Computed values

[the learned potential PET-OMat] Ba₃Sm₄O₉ [No. 146]: energy above the crystal of the most stable alternative structure found, with both relaxed and evaluated by a machine-learned potential = 40 meV per atom
[the learned potential PET-OMATPES] ReCo₂Pd₂ [No. 139]: energy above the crystal of the most stable alternative structure found, with both relaxed and evaluated by a machine-learned potential = -45 meV per atom